Simulation summary

DFT-LDA run on tetragonal (P42/nmc) Hf0.5Zr0.5O2 with La on 12.5% of the cation sites, Si on 6.25% of the cation sites and compensating vacancies on 3.12% of the O sites, stress-free, one quasi-random Hf13Zr13La4Si2O62 cell (remark: the same calculation in r2SCAN+rVV10 missed its lab check; the tetragonal cell is distorted, and is tetragonal only on average) finished: tr(ε^S)/3 (static, relative) = 25.0, minimum principal value of the static relative permittivity tensor at fixed strain = 23.1, median principal value of the static relative permittivity tensor, constant strain = 24.7, ε_max^S (static, largest principal value) = 27.2
DFT-LDA run on monoclinic (P21/c) ZrO2 with Ga on 6.25% of the cation sites, Sc on 6.25% of the cation sites and compensating vacancies on 3.12% of the O sites, stress-free, one quasi-random Zr28Ga2Sc2O62 cell finished: tr(ε^S)/3 (static, relative) = 19.2, minimum principal value of the static relative permittivity tensor at fixed strain = 16.5, median principal value of the static relative permittivity tensor, constant strain = 19.9, ε_max^S (static, largest principal value) = 21.3
DFT-LDA run on m-phase HfO₂ (P21/c), uncompensated V_O site fraction 1.56%, in its most stable orientation for a coherent match to the (001) plane of the polar polymorph under -2% biaxial strain, Hf₃₂O₆₃ supercell (remark: not checked against measurements) finished: tr(ε^S)/3 (static, relative) = 16.8, static permittivity normal to the film at fixed strain, with its long axis along the film's normal and its twofold axis in the film's plane = 14.2, ε_∞ (mean) = 5.21, minimum principal value of the static relative permittivity tensor at fixed strain = 13.9, median principal value of the static relative permittivity tensor, constant strain = 17.6, ε_max^S (static, largest principal value) = 18.9
r2SCAN meta-GGA run on monoclinic (P21/c) HfO2 with Sc on 6.25% of the cation sites and Ta on 6.25% of the cation sites, stress-free, one quasi-random Hf28Sc2Ta2O64 cell finished: tr(ε^S)/3 (static, relative) = 18.2, minimum principal value of the static relative permittivity tensor at fixed strain = 14.9, median principal value of the static relative permittivity tensor, constant strain = 19.0, ε_max^S (static, largest principal value) = 20.7
DFT-LDA run on t-Hf₀.₅Zr₀.₅O₂:Ca (P42/nmc) with 6.25% Ca on the cation sublattice and 3.12% charge-compensating V_O on the O sublattice, lattice-matched to the polar phase's (001) plane under 0% biaxial strain, own minimum-energy orientation, cation disorder from a single Hf₁₅Zr₁₅Ca₂O₆₂ SQS (remark: the same calculation in r2SCAN+rVV10 missed its lab check; the tetragonal cell is distorted, and is tetragonal only on average) finished: tr(ε^S)/3 (static, relative) = 30.8, static ε^S_33 in the film frame, with the fourfold axis in the film plane = 33.7, minimum principal value of the static relative permittivity tensor at fixed strain = 24.8, median principal value of the static relative permittivity tensor, constant strain = 29.1, ε_max^S (static, largest principal value) = 38.7
r2SCAN+rVV10 run on Nb-substituted orthorhombic Pca2_1 ZrO₂ (Nb on 12.5% of cation sites) compensated by vacancies on 3.12% of cation sites, 0 GPa, Zr₂₇Nb₄O₆₄ quasirandom supercell, single configuration finished: tr(ε^S)/3 (static, relative) = 27.5, static relative permittivity ε_r along the long axis a at constant strain = 23.1, strain-clamped static dielectric constant ε_bb = 27.8, low-frequency dielectric constant along [001], the polar axis, at constant strain = 31.7
DFT-LDA run on Y-substituted polar orthorhombic HfO₂ with Y on 6.25% of cation sites and 1.56% of the O sites vacant to compensate it, (111) layer biaxially strained by -3%, one Hf₃₀Y₂O₆₃ quasirandom cell, no configurational averaging (remark: not checked against measurements) finished: tr(ε^S)/3 (static, relative) = 20.8, through-thickness static dielectric constant at fixed strain = 21.7, ε_∞ (mean) = 5.11, static relative permittivity ε_r along the long axis a at constant strain = 18.0, strain-clamped static dielectric constant ε_bb = 21.7, low-frequency dielectric constant along [001], the polar axis, at constant strain = 22.6
DFT (PBEsol) run on polar orthorhombic ZrO₂ (space group Pca2_1) with 12.5% of the cations replaced by Ga and 6.25% of the anions replaced by F, 0 GPa, Zr₂₈Ga₄O₆₀F₄ quasirandom supercell, single configuration finished: tr(ε^S)/3 (static, relative) = 30.3, static relative permittivity ε_r along the long axis a at constant strain = 21.9, strain-clamped static dielectric constant ε_bb = 27.7, low-frequency dielectric constant along [001], the polar axis, at constant strain = 41.3
r2SCAN meta-GGA run on Bi-substituted polar orthorhombic Hf₀.₅Zr₀.₅O₂ with Bi on 18.8% of cation sites and 4.69% of the O sites vacant to compensate it, 0 GPa, Hf₁₃Zr₁₃Bi₆O₆₁ quasirandom supercell, single configuration finished: tr(ε^S)/3 (static, relative) = 29.7, static relative permittivity ε_r along the long axis a at constant strain = 27.1, strain-clamped static dielectric constant ε_bb = 30.2, low-frequency dielectric constant along [001], the polar axis, at constant strain = 31.9
DFT-LDA run on perovskite BaTiO₃ with 7 Ti replaced by Zr in a supercell of 8 formula units, single stress-free SQS, space group R-3, pseudocubic axes a ≤ b ≤ c, single-domain response at 0 K and constant strain (remark: the same calculation in r2SCAN+rVV10 missed its lab check; a very soft mode makes the permittivity uncertain along one axis; functionals disagree on whether it's polar) finished: average total (electronic + ionic) dielectric constant = 256, static κ along the a axis = 256, zero-frequency dielectric constant for E ∥ b = 256, c-axis static κ = 256
DFT-LDA run on B1 MgO with 4 substitutional Ca on the Mg sublattice per 16-formula-unit supercell, one SQS supercell relaxed to zero stress, P1 symmetry, a_pc ≤ b_pc ≤ c_pc, monodomain, fixed-strain response at T = 0 K (remark: the same calculation in r2SCAN+rVV10 missed its lab check; r2SCAN+rVV10 misses the rise in permittivity seen in real (Be,Mg)O films) finished: average total (electronic + ionic) dielectric constant = 13.8, static κ along the a axis = 12.8, zero-frequency dielectric constant for E ∥ b = 13.5, c-axis static κ = 15.0
r2SCAN+rVV10 run on tetragonal (P42/nmc) HfO2 with Y on 6.25% of the cation sites and compensating vacancies on 1.56% of the O sites, stress-free, one quasi-random Hf30Y2O63 cell (remark: this method missed its lab check; linear only in small fields; functionals disagree widely) finished: tr(ε^S)/3 (static, relative) = 58.6, minimum principal value of the static relative permittivity tensor at fixed strain = 20.0, median principal value of the static relative permittivity tensor, constant strain = 73.6, ε_max^S (static, largest principal value) = 82.2
DFT-LDA run on Hf₀.₅Zr₀.₅O₂ with the monoclinic P21/c structure and dual cation substitution by Lu (3.12%) and Ta (3.12%), 0 GPa, Hf₁₅Zr₁₅LuTaO₆₄ quasirandom supercell, single configuration finished: tr(ε^S)/3 (static, relative) = 18.6, minimum principal value of the static relative permittivity tensor at fixed strain = 15.1, median principal value of the static relative permittivity tensor, constant strain = 19.4, ε_max^S (static, largest principal value) = 21.3
r2SCAN meta-GGA run on monoclinic (P21/c) Hf0.5Zr0.5O2 with Yb on 18.8% of the cation sites and compensating vacancies on 4.69% of the O sites, stress-free, one quasi-random Hf13Zr13Yb6O61 cell finished: tr(ε^S)/3 (static, relative) = 18.1, minimum principal value of the static relative permittivity tensor at fixed strain = 16.0, median principal value of the static relative permittivity tensor, constant strain = 18.3, ε_max^S (static, largest principal value) = 19.9
DFT-LDA run on Bi-doped m-HfO₂ (P21/c), 12.5 cat% Bi, with 3.12% compensating O vacancies, 0 GPa, Hf₂₈Bi₄O₆₂ quasirandom supercell, single configuration finished: tr(ε^S)/3 (static, relative) = 19.3, minimum principal value of the static relative permittivity tensor at fixed strain = 16.2, median principal value of the static relative permittivity tensor, constant strain = 19.4, ε_max^S (static, largest principal value) = 22.3
r2SCAN meta-GGA run on m-phase HfO₂ (P21/c), W dopant at 12.5% of cation sites, compensating cation vacancies at 6.25% of cation sites, 0 GPa, Hf₂₆W₄O₆₄ quasirandom supercell, single configuration finished: tr(ε^S)/3 (static, relative) = 18.4, minimum principal value of the static relative permittivity tensor at fixed strain = 15.8, median principal value of the static relative permittivity tensor, constant strain = 19.2, ε_max^S (static, largest principal value) = 20.2
DFT-LDA run on HfO₂ with the monoclinic P21/c structure and dual cation substitution by Ca (3.12%) and Nb (6.25%), 0 GPa, Hf₂₉Nb₂CaO₆₄ quasirandom supercell, single configuration finished: tr(ε^S)/3 (static, relative) = 18.3, minimum principal value of the static relative permittivity tensor at fixed strain = 14.7, median principal value of the static relative permittivity tensor, constant strain = 19.1, ε_max^S (static, largest principal value) = 21.1
DFT-LDA run on La-substituted polar orthorhombic Hf₀.₇₅Zr₀.₂₅O₂ with La on 12.5% of cation sites and 3.12% of the O sites vacant to compensate it, 0 GPa, Hf₂₁Zr₇La₄O₆₂ quasirandom supercell, single configuration finished: tr(ε^S)/3 (static, relative) = 25.5, static relative permittivity ε_r along the long axis a at constant strain = 22.4, strain-clamped static dielectric constant ε_bb = 25.1, low-frequency dielectric constant along [001], the polar axis, at constant strain = 29.0
DFT-LDA run on perovskite-phase SrTiO₃ with Y occupying 1 of the Ti sites and F occupying 1 of the O sites in 4 formula units, 0 K clamped monodomain response, lowest-energy atomic arrangement found, zero-stress geometry in P1, axes a_pc ≤ b_pc ≤ c_pc (remark: the same calculation in r2SCAN+rVV10 missed its lab check; the cell is polar, so this may be a frozen ferroelectric's response; omits the quantum motion that keeps real SrTiO3 non-polar) finished: average total (electronic + ionic) dielectric constant = 55.0, static κ along the a axis = 93.9, zero-frequency dielectric constant for E ∥ b = 40.4, c-axis static κ = 30.6
HSE06 hybrid DFT run on Lu-substituted polar orthorhombic HfO₂ with Lu on 18.8% of cation sites and 4.69% of the O sites vacant to compensate it, 0 GPa, Hf₂₆Lu₆O₆₁ quasirandom supercell, single configuration (remark: the polar phase is strongly distorted; a more distorted form of the stress-free polar phase is lower) finished: tr(ε^S)/3 (static, relative) = 22.7, static relative permittivity ε_r along the long axis a at constant strain = 19.6, strain-clamped static dielectric constant ε_bb = 23.0, low-frequency dielectric constant along [001], the polar axis, at constant strain = 25.6
DFT-LDA run on HfO₂ with the monoclinic P21/c structure and dual cation substitution by Y (6.25%) and Nb (6.25%), lattice-matched to the polar phase's (001) plane under +2% biaxial strain, own minimum-energy orientation, cation disorder from a single Hf₂₈Y₂Nb₂O₆₄ SQS (remark: not checked against measurements) finished: tr(ε^S)/3 (static, relative) = 18.2, out-of-plane static dielectric constant at constant strain, long and twofold axes lying in the film plane = 21.0, ε_∞ (mean) = 5.05, minimum principal value of the static relative permittivity tensor at fixed strain = 15.1, median principal value of the static relative permittivity tensor, constant strain = 18.5, ε_max^S (static, largest principal value) = 21.1
r2SCAN+rVV10 run on Mg-substituted polar orthorhombic ZrO₂ with Mg on 9.38% of cation sites and 4.69% of the O sites vacant to compensate it, 0 GPa, Zr₂₉Mg₃O₆₁ quasirandom supercell, single configuration (remark: a more distorted form of the stress-free polar phase is lower) finished: tr(ε^S)/3 (static, relative) = 28.1, static relative permittivity ε_r along the long axis a at constant strain = 21.3, strain-clamped static dielectric constant ε_bb = 25.8, low-frequency dielectric constant along [001], the polar axis, at constant strain = 37.1
r2SCAN meta-GGA run on t-ZrO₂:Be (P42/nmc) with 3.12% Be on the cation sublattice and 1.56% charge-compensating V_O on the O sublattice, lattice-matched to the polar phase's (111) plane under 0% biaxial strain, own minimum-energy orientation, cation disorder from a single Zr₃₁BeO₆₃ SQS (remark: the same calculation in r2SCAN+rVV10 missed its lab check) finished: tr(ε^S)/3 (static, relative) = 45.0, static permittivity normal to the film at fixed strain, with its fourfold axis at about 55° to the film's normal = 41.3, minimum principal value of the static relative permittivity tensor at fixed strain = 19.8, median principal value of the static relative permittivity tensor, constant strain = 51.8, ε_max^S (static, largest principal value) = 63.4
HSE06 hybrid DFT run on Er-substituted polar orthorhombic Hf₀.₅Zr₀.₅O₂ with Er on 12.5% of cation sites and 3.12% of the O sites vacant to compensate it, 0 GPa, Hf₁₄Zr₁₄Er₄O₆₂ quasirandom supercell, single configuration finished: tr(ε^S)/3 (static, relative) = 24.0, static relative permittivity ε_r along the long axis a at constant strain = 20.1, strain-clamped static dielectric constant ε_bb = 23.8, low-frequency dielectric constant along [001], the polar axis, at constant strain = 28.1